Computed values

isolated Sn adatom at the B-type step (triangular microfacet) on Ag(111)
functional: transition-state theory on r2SCAN+rVV10
remark: this method missed its lab check on barriers; the adatom is metastable, as it's lower once it enters or rearranges the surface
jump rate per path parallel to the step at its foot, 25 °C: 2.5e+06 s⁻¹
jump rate per path parallel to the step at its foot, 100 °C: 3.6e+07 s⁻¹
jump rate per path parallel to the step at its foot, 250 °C: 7.8e+08 s⁻¹
jump rate per path parallel to the step at its foot, 400 °C: 4.3e+09 s⁻¹

hexagonal La2O3 (P-3m1, trigonal), F_{O}-Hf_{La}, charge -1, spin 1/2, on the O site with 6 La at a mean 2.73 Å, about C1 symmetry, nucleus: Hf with 5 O at 2.04 to 2.13 Å, part of the defect, 4.2 Å from the atom with the most spin
functional: DFT-HSE06
remark: the cell is far too small for this state; the isotropic part lacks core polarization
A_iso(¹⁷⁷Hf): 0.69 MHz
¹⁷⁷Hf anisotropic hyperfine parameter b (A∥ = a + 2b): 1.06 MHz

the reaction cyclo[CCCH2CH2CCHCH2CH]* + O* → cyclo[CCCH2CH2CCCH2CH]* + OH* on Ir(100)
functional: harmonic transition-state theory on r2SCAN+rVV10//rev-vdW-DF2
remark: the same calculation in rev-vdW-DF2 missed its lab check on barriers
common logarithm of the rate constant of the forward reaction in s⁻¹ per site, at 200 °C and unit coverages: 1.1
common logarithm of the rate constant of the forward reaction in s⁻¹ per site, at 300 °C and unit coverages: 3.2
common logarithm of the rate constant of the forward reaction in s⁻¹ per site, at 400 °C and unit coverages: 4.8
log10 of the reverse rate coefficient in s⁻¹ per surface site at 300 °C, for unit coverages of the reacting species: -2.7

Co/Cu(110) (single adatom, 3% biaxial tensile strain)
functional: transition-state theory on PBEsol with r2SCAN+rVV10's prefactor
remark: not checked against measurements; the adatom is metastable, as it's lower once it enters or rearranges the surface
Γ_hop per path in the easiest direction at 25 °C: 1.1e+07 s⁻¹
Γ_hop per path in the easiest direction at 100 °C: 1.3e+08 s⁻¹
Γ_hop per path in the easiest direction at 250 °C: 2.1e+09 s⁻¹
Γ_hop per path in the easiest direction at 400 °C: 1e+10 s⁻¹

rutile (O2Ti), point defect Mo_{Ti}, charge -1, spin 3/2, about D2h symmetry, nucleus: Ti with 6 O at 1.90 to 2.01 Å, 2.95 Å from the atom with the most spin, mean of 2 alike
functional: PBEsol on HSE06 geometries
remark: hardly checked against measurements for such a metal; the orbital term is left out, and may be large
dipolar hyperfine constant T for ⁴⁷Ti (A∥ = a_iso + 2T): -0.30 MHz

the reaction SiH3N(CH3)2* → N(CH3)2* + SiH3* on Si-terminated PtSi(011) (axes b < a < c) precovered with 15.8 Si per nm², 1.58 nm² cell
functional: rev-vdW-DF2
remark: the surface itself rearranges; the search may have missed a lower arrangement of the layer; DFT didn't follow the whole path
d(N–Si) at the transition state for the bond being cleaved: 1.91 angstrom
ν_imag of the transition state (magnitude, slab frozen): 75 1/cm
net atomic Bader charges summed over the adsorbate in the transition state: -0.18 e
ZPE correction to the forward barrier: -0.02 eV

zinc-blende InP (F-43m, cubic), Be_{In}-P_{In}, charge +1, Cs symmetry, local vibrational mode: the 6th highest of 14 found about its light atoms, mostly of atoms other than the defect's Be and P, in a phonon gap
functional: DFT-r2SCAN
remark: further local modes may be missing; the cell may be too small
fractional contribution to the mode kinetic energy from one P neighbor 2.29 Å from the defect's P: 0.61
fractional contribution to the mode kinetic energy from one P neighbor 2.28 Å from the defect's P: 0.16
fraction of the mode's kinetic energy on a P atom 2.29 Å from the defect's Be atom: 0.03

amorphous AlOF, ligand transfer F* + BBr3 → Br* + BFBr2, which hands Br to a top Al atom (originally bonded to 4 F and 2 O), 1.39 nm² cell
functional: r2SCAN+rVV10
remark: this method missed its lab check on barriers; a lower path may exist; one site of one small amorphous model; the saddle may be that of another motion; the starting site has a lower form
activation energy Ea, referenced to the adsorbed state: 0.96 eV
transition state energy with respect to the separated reactants: 0.29 eV
reverse activation energy from the adsorbed products: 0.31 eV

ZB AsGa, Sn_{Ga}-v_{As}, q = +2
functional: DFT-r2SCAN
remark: such values missed their lab check; one k-point can split like atoms by about 0.3 eV
ΔEB(As 3d) relative to the perfect crystal (initial state, mean of 3 atoms 3.3 Å from the defect centre): 0.43 eV
ΔEB(As 3d) relative to the perfect crystal (initial state, mean of 4 atoms 4.1 Å from the defect centre): 0.55 eV
ΔEB(As 3d) relative to the perfect crystal (initial state, mean of 2 atoms 4.2 Å from the defect centre): 0.56 eV
ΔEB(As 3d) relative to the perfect crystal (initial state, mean of 3 atoms 4.8 Å from the defect centre): 0.59 eV

dimerized Si(100) (2×1) with a monolayer of F, one on each dimer atom, surface F atom (bonded to Si, and to Hf of the adsorbate; 0.1 Å above the adsorbate-free surface's top heavy atom) beside intact adsorbed HfCp(NMe2)3, coverage = 0.85/nm2
functional: r2SCAN on r2SCAN+rVV10 geometries
remark: partly dissociated, with a bond stretched by over 18%; at best metastable, as a reacted form is lower
ground-state Bader charge of F: -0.86 e
QTAIM charge of F in the presence of the core hole, including the hole's charge: -0.10 e

hexagonal AlNTi2 (P6_3/mmc, hexagonal), point defect Pt_{Ti}
functional: DFT-r2SCAN
remark: not checked against measurements
Pt impurity formation energy, referenced to bulk Pt and bulk Ti: 1.88 eV

amorphous InGaZnO4, Ga atom (with a share of the trapped electrons; neighbours O at 1.88, 1.95 and 2.03 Å; nearest metal Zn at 2.51 Å; 1.62 Å from the defect) at an O vacancy with one H 2.1 Å away (charge -1; as H on metal; the missing O was bonded to 1 Ga and 2 Zn; the metals nearest to the vacant site are Zn at 1.4 Å, Ga at 1.6 Å, Zn at 2.8 Å, Zn at 3.4 Å and Zn at 3.6 Å)
functional: DFT-r2SCAN
remark: such values missed their lab check; a learned potential made the glass; metals trap two of the electrons, and in HSE06 such forms are almost never as stable as charge +1
C_Q(⁷¹Ga): -32.3 MHz
ηQ: 0.44

clean Ru(0001), ordered monolayer of the phosphonic acid C7H9O3P (R-PO(OH)2 → RPO3H* + ½ H2, R = benzyl), 3.97 molecules per square nanometre, with 2 in the computational cell
functional: rev-vdW-DF2
mean molecule–substrate bond count: 3 per molecule
mean d(O_mol–Ru_surf): 2.24 angstrom

Zn_Si substitutional defect near the amorphous SiO2–amorphous InGaZnO4 interface, model 2, 5.7 Å into the amorphous SiO2 from interface 2, at a site bonded to 4 O, Fermi level at the VBM of amorphous InGaZnO4, against hcp Zn and Si
functional: HISS
remark: one site in one model; not converged with the cell's size; a hybrid's energy for a metal is a doubtful reference; not checked against measurements
formation energy of the 0 charge state: 8.99 eV

zircon (O4SiZr), Al_{Si}-N_{O}, charge +3, spin 1/2, about C1 symmetry, nucleus: N with 1 O at 1.16 Å, part of the defect and with the most spin
functional: DFT-HSE06
smallest-magnitude principal value of the ¹⁴N hyperfine tensor: -19.5 MHz
nitrogen-14 hyperfine interaction tensor eigenvalue with the middle absolute value: -23.9 MHz
principal ¹⁴N hyperfine coupling constant of largest magnitude: 104 MHz
core-polarization contribution to the ¹⁴N isotropic hyperfine coupling constant: -42.7 MHz

stepped (0001) surface of 4H-SiC (bilayer step height), all other surface sites capped by H, reaction CH3* + H* → CH2* + H2(g) (elimination from an adsorbed fragment; the group's H leaves with the other site's H) at two neighbouring atoms of a step's edge (C-CH3 and C-H), 2.62 nm² surface cell
functional: transition-state theory on r2SCAN+rVV10
remark: not checked against measurements; a lower path may exist; the saddle may be that of another motion
lg(k/s⁻¹) at 1100 °C: 1.2
lg(k/s⁻¹) at 1350 °C: 3.5
lg(k/s⁻¹) at 1600 °C: 5.2

gas-phase dissociative electron attachment e⁻ + PMe2(NHtBu) → PMe2⁻ + NHtBu
functional: CCSD(T)//ωB97X-D3(BJ)
remark: not checked against measurements
0 K thermochemical threshold energy: 2.63 eV

uncoated TiC(100) substrate, ordered monolayer of the phosphonic acid C8H19O3P (R-PO(OH)2 → RPO3H* + ½ H2, R = octyl), 3.06 molecules per square nanometre, with 2 in the computational cell
functional: r2SCAN+rVV10 on rev-vdW-DF2 geometries
remark: not checked against measurements
reaction energy per molecule relative to the uncoated surface and gas-phase molecules (negative = favorable): -2.37 eV
substrate work function before coating: 4.55 eV

amorphous HfO2 with 6.7 OH per nm², then modified (added HCl: 3.3 per nm²), recoil ejection of HfCl(OH2) from the surface, kick along the outward normal to the group fragment of 1 Hf, 1 Cl, 1 O and 2 H as a whole, which has 5 Hf-O bonds to the surface and whose Hf lies 2.37 Å below the highest atom, 1.19 nm² cell at 0 K
functional: DFT-r2SCAN
remark: not checked against measurements; a learned potential made the glass
frozen-atom removal energy (to take neutral fragment of 1 Hf, 1 Cl, 1 O and 2 H far away with every atom frozen): 20.05 eV

cubic CTa (Fm-3m, cubic), under (111)[11-2] shear, all other stress components relaxed
functional: DFT-r2SCAN
remark: past the first instability in r2SCAN
strain perpendicular to the slip plane at a shear strain of 14%: 1.9 %
strain perpendicular to the slip plane at a shear strain of 17.5%: 2.9 %
strain perpendicular to the slip plane at a shear strain of 21%: 4.2 %
strain perpendicular to the slip plane at a shear strain of 24.5%: 5.4 %
strain perpendicular to the slip plane at a shear strain of 28%: 6.8 %
strain perpendicular to the slip plane at a shear strain of 31.5%: 8.7 %

quartz (O2Si) (P3_221, trigonal), Mg_{Si}-S_{O}, charge +1, spin 1/2, about C1 symmetry, nucleus: O with 1 Si at 1.57 Å and 1 Mg at 1.84 Å, 3.06 Å from the atom with the most spin
functional: DFT-HSE06
remark: this charge is never the stable one
¹⁷O A-tensor eigenvalue of smallest magnitude: -2.77 MHz
¹⁷O principal hyperfine coupling constant (middle by magnitude): -2.91 MHz
¹⁷O A-tensor eigenvalue of largest magnitude: -7.14 MHz
A_iso^core(¹⁷O): 0.92 MHz

amorphous GeSe2, one H2O molecule, at one cell's bottleneck, centred 2.05 Å from the nearest atom of the undisturbed glass, closest contact H to Se 2.26 Å, at the transition state
functional: r2SCAN+rVV10
remark: a learned potential made the glass; a lower path may be missing
rigid-host harmonic ω_max of the guest: 3640 1/cm
2nd highest harmonic frequency of the guest (host atoms fixed): 3570 1/cm
3rd highest guest harmonic frequency in the frozen-host approximation: 1600 1/cm
4th highest harmonic frequency of the guest (host atoms fixed): 460 1/cm
5th highest harmonic frequency of the guest (host atoms fixed): 360 1/cm
6th highest harmonic frequency of the guest (host atoms fixed): 300 1/cm

interstitial O near the interface of GeO2 on Ge(001), 1.2 Å into the Ge from interface 1, bonded to 2 Ge at charge 0, bonded to 2 Ge at charge -2
functional: DFT-HSE06
remark: one site in one model; its rebonding leaves an atom further out short of a bond; its depth differs with its charge
M_tot (spin) for charge state -1: 1 μ_B
nearest-neighbor distance of the O atom, to Ge, charge state -1: 1.768 angstrom
IAO charge on the oxygen atom (q = -1): -0.86 e
largest Hirshfeld-projected spin on any one atom, an Ge atom, charge state -1: 0.38 μ_B

[Sn(CH2N5)(OH)(H2O)2] (solvent: water), seesaw, singlet, ligand bound by 1 ring N; ligand, in any protonation state: 5-aminotetrazolate
functional: ωB97M-V/SMD//B3LYP-D4 with 12 explicit outer waters
total IAO charge on the outer water molecules: -0.02 e